Simulation summary

## MoN/o-Hf<sub>0.5</sub>Zr<sub>0.5</sub>O<sub>2</sub>/MoN stack in short circuit ((001)-oriented Pca2_1 film, N-terminated (0001) electrodes), 8 cation planes thick, ordered alloy, NiAs-type MoN strained to fit the film, abrupt single-domain model, polarization counted from cubic fluorite, at the interface that the polarization points toward
r2SCAN+rVV10 results
remark: not checked against measurements; the electrode is strained by up to 8.1%; an electrode reconstructed
areal density of contacts from the film's O to the electrode's N: 3.8 per nm²
shortest length of contacts from the film's O to the electrode's N: 1.40 Å
mean length of contacts from the film's O to the electrode's N: 1.40 Å
areal density of contacts from the film's Zr to the electrode's N: 7.6 per nm²
shortest length of contacts from the film's Zr to the electrode's N: 2.16 Å
mean length of contacts from the film's Zr to the electrode's N: 2.48 Å